First-principles data

| crystal | symmetry | case | method | result |
|---|---|---|---|---|
| FrRb2TaO4 | I-42m | +2% biaxial strain in the (001) plane | DFT (PBEsol) | V/N 23.7 Å^3/atom |
| CaMgGa2Al | F222, orthorhombic | - | PET-MAD-S 1.6 (machine-learned potential) | V/N 20.9 Å^3/atom |
| NaSrTlCl6 | P312, trigonal | - | DFT (r2SCAN) | V/N 29.2 Å^3/atom |
| Ir6Zn3ZrAl2 | Immm, orthorhombic | (100) plane strained biaxially by +1.5% | OFR2 | electronic density of states near the Fermi level (within about 0.4 eV) 0.246 states/eV per atom |